{"compound": "hydroxylated hexagonal La2O3(0001) surface at a coverage of 10.0 OH nm⁻²", "system": "surface O atom (bonded to H and 2 La, and to Ta of the adsorbate; donating an H bond to O; 0.1 Å above the adsorbate-free surface's top heavy atom) beside the adsorbed product of the step O-H* + Ta(NMe2)5 → O-Ta(NMe2)4* + HNMe2, 0.83 nm⁻² coverage", "method": "r2SCAN ΔSCF on r2SCAN+rVV10 geometries", "remark": "its lab check passed, but had no case like this; one of several forms of this termination; the surface is metastable, as it has a lower form; the substrate's O line converged slowly; the product may have lower forms; a little less sure, as it converged slowly", "oxygen 1s core-electron binding energy shift (ΔCEBE) from the same level in the substrate [eV]": 2.55, "core-hole screening contribution to the O 1s BE shift relative to the substrate signal [eV]": 1.08}
{"compound": "hydroxylated (111)-oriented slab of bixbyite Y2O3 with 3.1 bridged OH groups per nm²", "system": "O atom (in CHO2; bonded to C, and to Y of the surface) of reacted HCOOH (split into CHO2 (on Y) and H (on O)), 0.52 nm⁻² coverage", "method": "r2SCAN ΔSCF on r2SCAN+rVV10 geometries", "remark": "not checked against measurements; other products may be lower", "O 1s XPS chemical shift referenced to the O atom bonded to C in the free HCOOH molecule [eV]": -2.60, "initial-state component of the O 1s binding energy shift with respect to O bound to C in gaseous HCOOH [eV]": -0.77, "O 1s BE shift due to final-state effects, referenced to O bound to C in HCOOH vapor [eV]": -1.83}
{"compound": "bare Pd(111)", "system": "O atom (bonded to C; O-C 1.14 Å; one of 3 alike) of intact adsorbed Mo(CO)6, coverage 0.95 per nm²", "method": "PBEsol ΔSCF on r2SCAN+rVV10 geometries", "remark": "not checked against measurements; at best metastable, as a reacted form is lower; a charge-transfer final state, so the main line may lie higher", "O 1s XPS chemical shift (work function of the adsorbate-free surface added) from O bound to C in gas-phase molybdenum hexacarbonyl [eV]": -2.01}
{"compound": "amorphous ternary oxide containing indium and gallium in a mole ratio of 1 to 5", "system": "O atom (neighbours Ga at 1.87 Å (which has 5 O), In at 2.04 Å (4 O), In at 2.07 Å (6 O); 2.73 Å from the defect) at interstitial H (charge -1; as H on metal; nearest metals Ga at 1.6 Å, In at 2.0 Å, In at 3.3 Å, Ga at 3.4 Å and Ga at 3.5 Å)", "method": "r2SCAN ΔSCF", "remark": "not checked against measurements; a learned potential made the glass; usually not the lowest form at this charge; without the cell's charged background, about 0.2 eV higher per unit of positive charge", "oxygen 1s core-level binding energy minus its mean value in the film without defects [eV]": -0.26}
{"compound": "clean Cu2O(111)", "system": "O atom (bonded to H and C; donating an H bond to O) of intact adsorbed hexafluoroacetylacetone (enol), 0.81 nm⁻² coverage", "method": "PBEsol ΔSCF on r2SCAN+rVV10 geometries", "remark": "not checked against measurements; another termination may be more stable; the surface is metastable, as it has a lower form; includes a rearrangement of the slab; at best metastable, as a reacted form is lower", "O 1s binding energy shift referenced to the O bonded to H and C in gas-phase Hhfac [eV]": -2.78}
{"compound": "fluorinated monoclinic HfO2(-111), with 18.3 F per nm²", "system": "O atom (bonded to 2 H, and to Hf of the surface; donating an H bond to F) of intact adsorbed H2O, coverage 0.76 per nm²", "method": "PBEsol ΔSCF on r2SCAN+rVV10 geometries", "remark": "not checked against measurements; the surface is metastable, as it has a lower form; a bond of the surface opens", "O 1s CLS relative to O coordinated to 2 H in an isolated H2O molecule [eV]": 0.81}
{"compound": "monoclinic gallium oxide", "system": "Zr-Li pair (Zr_Ga–Li_Ga), charge -1, on the Ga site with 6 O at 1.94 to 2.07 Å, atom: O with 1 Ga at 1.81 Å, 1 Zr at 1.94 Å and 1 Li at 2.14 Å, 1.9 Å from the defect", "method": "HSE06 ΔSCF on r2SCAN geometries", "remark": "such values missed their lab check", "O 1s binding energy shift with respect to the corresponding site in the pristine bulk [eV]": -0.74, "O 1s core-level binding energy shift relative to the average over O sites in the perfect crystal [eV]": -0.97}
{"compound": "amorphous In-Ga-Zn-O (In:Ga:Zn = 3:1:1)", "system": "O atom (neighbours In at 2.09 Å (which has 6 O), In at 2.21 Å (5 O), In at 2.22 Å (6 O), Zn at 2.37 Å (5 O); 2.62 Å from the defect) at an O vacancy with one H 2.2 Å away (charge -1; as H on metal; the missing O was bonded to 2 In and 1 Zn; the metals nearest to the vacant site are In at 1.6 Å, Zn at 1.7 Å, In at 2.4 Å, Ga at 3.3 Å and In at 3.5 Å)", "method": "LAK ΔSCF on r2SCAN geometries", "remark": "not checked against measurements; a learned potential made the glass; it may ionize in a larger cell; metals trap two of the electrons, and in HSE06 such forms are almost never as stable as charge +1; without the cell's charged background, about 0.2 eV higher per unit of positive charge", "oxygen 1s core-level binding energy minus its mean value in the film without defects [eV]": -0.66}
{"compound": "alpha-tin monoxide", "system": "H-Y pair (H_i–Y_Sn), charge 0, atom: O with 3 Sn at 2.20 to 2.25 Å and 1 Y at 2.22 Å, 2.2 Å from the defect", "method": "r2SCAN ΔSCF", "remark": "such values missed their lab check", "O 1s core-level shift (CLS) referenced to the ideal bulk crystal [eV]": 0.04, "initial-state term of ΔEB(O 1s) (defective minus perfect crystal) [eV]": -0.11, "ΔEB(O 1s) due to final-state effects (vs. the pristine host) [eV]": 0.15}
{"compound": "orthorhombic Hf0.5Zr0.5O2(100) on amorphous SiO2", "system": "O atom (bonded to 2 Si at 1.69 to 1.70 Å, 1 Hf at 2.52 Å and 1 Zr at 2.79 Å; 2.8 Å from the defect's centre; 0.4 Å into the amorphous SiO2 from the interface) at an O vacancy with added Cl (charge +1; 0.1 Å into the amorphous SiO2 from the interface) in a stack", "method": "PBEsol ΔSCF on HSE06 geometries", "remark": "atoms' shifts narrowly missed their lab check; one small model of the interface; the alloy is an ordered stand-in; includes this model's interface dipole", "O 1s core-level shift vs. the average line in pristine orthorhombic Hf0.5Zr0.5O2 [eV]": 2.26, "O 1s shift, initial-state part, relative to the mean line inside the defect-free orthorhombic Hf0.5Zr0.5O2 [eV]": 1.30, "core-hole screening contribution to the O 1s BE shift, referenced to the average over interior sites of defect-free o-Hf0.5Zr0.5O2 [eV]": 0.96}
{"compound": "amorphous ternary oxide containing indium and zinc in a mole ratio of 5 to 1", "system": "O atom (of a hydroxyl; neighbours Zn at 2.18 Å (which has 5 O), In at 2.27 Å (6 O), In at 2.37 Å (6 O); H at 0.970 Å; 0.97 Å from the defect) at interstitial H (charge -1; as a hydroxyl; nearest metals In at 2.4 Å, Zn at 2.5 Å, In at 2.7 Å, In at 2.9 Å and In at 2.9 Å)", "method": "r2SCAN ΔSCF", "remark": "a learned potential made the glass; it may ionize in a larger cell; metals trap two of the electrons, and in HSE06 such forms are almost never as stable as charge +1; without the cell's charged background, about 0.2 eV higher per unit of positive charge", "oxygen 1s core-level binding energy minus its mean value in the film without defects [eV]": 1.28}
{"compound": "Al2O3 on (0001) GaN", "system": "O atom (bonded to 3 Al at 1.75 to 1.82 Å; 2.6 Å from the defect's centre; 3.3 Å into the amorphous Al2O3 from the interface at the N face (000-1) of GaN) at interstitial H (charge -1; 3.2 Å into the amorphous Al2O3 from the interface at the N face (000-1) of GaN) in a stack", "method": "PBEsol ΔSCF on HSE06 geometries", "remark": "atoms' shifts narrowly missed their lab check; one small model of the interface; the glass has partly ordered; includes a wider rearrangement of the stack", "XPS binding-energy shift of O 1s from the same atom's defect-free value [eV]": -0.59, "O 1s chemical shift due to initial-state effects, relative to the same atom in the defect-free system [eV]": -0.51, "screening part of the defect-induced O 1s core-level shift (same atom, with vs. without the defect) [eV]": -0.08}
{"compound": "HfO2/SiO2 on Si0.75Ge0.25(001) strained to Si", "system": "O atom (bonded to 2 Si at 1.63 to 1.65 Å with an angle of 137°; 2.5 Å from the defect's centre; at the Si0.75Ge0.25/SiO2 interface at the channel's lower face) at interstitial H (charge -1; 1.3 Å into the amorphous SiO2 from the Si0.75Ge0.25/SiO2 interface at the channel's lower face) in a stack", "method": "HSE06 ΔSCF", "remark": "atoms' shifts narrowly missed their lab check; one small model of the interface; the alloy is an ordered stand-in", "O 1s XPS peak shift on the binding-energy scale, measured from the mean position inside the defect-free amorphous SiO2 covering the top of the channel [eV]": -1.64}
{"compound": "amorphous ternary oxide containing gallium and zinc in a mole ratio of 5 to 1", "system": "O atom (of a hydroxyl; neighbours Ga at 1.89 Å (which has 4 O), Ga at 1.89 Å (4 O); H at 0.973 Å; 0.97 Å from the defect) at interstitial H (charge +1; as a hydroxyl; nearest metals Ga at 2.4 Å, Ga at 2.4 Å, Ga at 2.8 Å, Ga at 3.0 Å and Ga at 3.1 Å)", "method": "r2SCAN ΔSCF", "remark": "a learned potential made the glass; without the cell's charged background, about 0.2 eV higher per unit of positive charge", "oxygen 1s core-level binding energy minus its mean value in the film without defects [eV]": 1.99}
{"compound": "bare Rh(111) surface", "system": "O atom (in CO; bonded to C; O-C 1.15 Å) of reacted Cr(CO)6 (split into C4CrO4 (on Rh) and 2 × CO (on Rh)), 1.01 nm⁻² coverage", "method": "RPBE ΔSCF on r2SCAN+rVV10 geometries", "remark": "not checked against measurements; other products may be lower", "BE(O 1s) + Φ(adsorbate-free surface) − BE(O 1s, O bonded to C in Cr(CO)6 gas) [eV]": -2.74}
{"compound": "clean β-Si3N4(0001) surface", "system": "O atom (bonded to C and Al, and to Si of the surface) of intact adsorbed AlMe2(OiPr), 0.67 nm⁻² coverage", "method": "PBEsol ΔSCF on r2SCAN+rVV10 geometries", "remark": "not checked against measurements; the surface is metastable, as it has a lower form; at best metastable, as a reacted form is lower", "ΔBE(O 1s) vs. O bonded to C and Al in AlMe2(OiPr)(g) [eV]": 2.28}
{"compound": "SiO2/relaxed Si0.25Ge0.75(001)", "system": "O atom (bonded to 2 Si at 1.64 to 1.65 Å with an angle of 157°; 3.5 Å from the defect's centre; 1.8 Å into the amorphous SiO2 from the interface) at a Ge dangling bond (backed by two Ge and one Si) (charge 0; spin moment 1 μB; 0.5 Å into the Si0.25Ge0.75 from the interface) in a stack", "method": "r2SCAN ΔSCF on HSE06 geometries", "remark": "atoms' shifts narrowly missed their lab check; one small model of the interface; the alloy is an ordered stand-in; the mean of any spin-split line", "XPS binding-energy shift of O 1s from the same atom's defect-free value [eV]": -0.05}
{"compound": "hafnon (hafnium silicate)", "system": "Y-Ti pair (Y_Hf–Ti_Hf), charge -1, atom: O with 1 Si at 1.61 Å, 1 Ti at 2.09 Å and 1 Y at 2.22 Å, 2.1 Å from the defect", "method": "r2SCAN ΔSCF", "remark": "such values missed their lab check", "O 1s core-level shift (CLS) referenced to the ideal bulk crystal [eV]": -0.76, "initial-state term of ΔEB(O 1s) (defective minus perfect crystal) [eV]": -0.56, "ΔEB(O 1s) due to final-state effects (vs. the pristine host) [eV]": -0.20}
{"compound": "reduced-density amorphous InGaZnO4 (ρ = 4.75 g cm⁻³)", "system": "hydroxyl's O at interstitial H (charge +1)", "method": "r2SCAN ΔSCF", "remark": "a learned potential made the glass; without the cell's charged background, about 0.2 eV higher per unit of positive charge; some sites aren't minima in HSE06; some sites include a lasting rearrangement of the glass", "average O 1s chemical shift for oxygen bonded to 1 In, 1 Ga and 1 Zn (4 sites, relative to the mean oxygen binding energy in the defect-free film) [eV]": 1.85}
{"compound": "amorphous In-Ga-Zn-O (In:Ga:Zn = 3:2:1)", "system": "O atom (neighbours Zn at 2.00 Å (which has 3 O), Zn at 2.10 Å (4 O), In at 2.10 Å (4 O), In at 2.35 Å (5 O); 2.47 Å from the defect) at an O vacancy holding two H (charge 0; as two H on metals; the missing O was bonded to 1 In, 1 Ga and 1 Zn; nearest metals Ga at 1.8 Å, Zn at 1.9 Å, In at 2.2 Å, Ga at 3.2 Å and Ga at 3.5 Å)", "method": "r2SCAN ΔSCF", "remark": "not checked against measurements; a learned potential made the glass", "oxygen 1s core-level binding energy minus its mean value in the film without defects [eV]": 0.12}
{"compound": "amorphous ternary oxide containing indium and zinc in a mole ratio of 2 to 1", "system": "O atom (of a hydroxyl; neighbours Zn at 1.96 Å (which has 4 O), Zn at 2.06 Å (4 O), In at 2.24 Å (5 O); H at 0.979 Å; 0.98 Å from the defect) at interstitial H (charge -1; as a hydroxyl; nearest metals Zn at 2.2 Å, In at 2.3 Å, In at 2.4 Å, In at 2.6 Å and Zn at 2.7 Å)", "method": "r2SCAN ΔSCF", "remark": "a learned potential made the glass; it may ionize in a larger cell; metals trap two of the electrons, and in HSE06 such forms are almost never as stable as charge +1; includes a lasting rearrangement of the glass; without the cell's charged background, about 0.2 eV higher per unit of positive charge", "oxygen 1s core-level binding energy minus its mean value in the film without defects [eV]": 1.69}
{"compound": "SiO2 on (1-100) GaN", "system": "O atom (bonded to 1 Si at 1.65 Å and 2 Ga at 1.91 to 2.19 Å; 4.8 Å from the defect's centre; 0.8 Å into the amorphous SiO2 from the interface) at an N vacancy (charge +3; 3.4 Å into the GaN from the interface) in a stack", "method": "HSE06 ΔSCF", "remark": "atoms' shifts narrowly missed their lab check; one small model of the interface; not converged with the cell's size", "XPS binding-energy shift of O 1s from the same atom's defect-free value [eV]": 1.96}
{"compound": "magnesium oxide", "space_group": "Fm-3m", "system": "Sc-Li pair (Sc_Mg–Li_Mg), charge 0, atom: O with 1 Sc at 2.06 Å, 4 Mg at 2.07 to 2.12 Å and 1 Li at 2.24 Å, 2.1 Å from the defect", "method": "r2SCAN ΔSCF", "remark": "such values missed their lab check", "O 1s core-level shift (CLS) referenced to the ideal bulk crystal [eV]": -0.03, "initial-state term of ΔEB(O 1s) (defective minus perfect crystal) [eV]": 0.21, "ΔEB(O 1s) due to final-state effects (vs. the pristine host) [eV]": -0.24}
{"compound": "SiO2/Si0.5Ge0.5(001) strained to Si", "system": "O atom (bonded to 2 Si at 1.64 to 1.65 Å with an angle of 157°; 2.6 Å from the defect's centre; 2.2 Å into the amorphous SiO2 from the interface) at an O vacancy (charge 0; 3.0 Å into the amorphous SiO2 from the interface) in a stack", "method": "PBEsol ΔSCF on HSE06 geometries", "remark": "atoms' shifts narrowly missed their lab check; one small model of the interface; the alloy is an ordered stand-in", "O 1s chemical shift from the average binding energy in the bulk-like region of the amorphous SiO2 in the absence of the defect [eV]": -0.43, "initial-state part of ΔEB(O 1s) w.r.t. the mean EB of interior sites in amorphous SiO2 with the defect absent [eV]": 0.12, "O 1s final-state shift, referenced to the mean peak position in the interior of the pristine amorphous SiO2 [eV]": -0.55}